DFT results

At the r2SCAN level, Ca$_2$Cu$_2$In (No. 65) shows an average QTAIM charge of Ca of 1.34 e, an average QTAIM charge of Cu of -0.83 e and an average QTAIM charge of In of -1.01 e.

At the r2SCAN level, Pd$_3$PtSb$_2$ (No. 36) shows an average QTAIM charge of Pd of -0.21 e, an average QTAIM charge of Pt of -0.65 e and an average QTAIM charge of Sb of 0.64 e.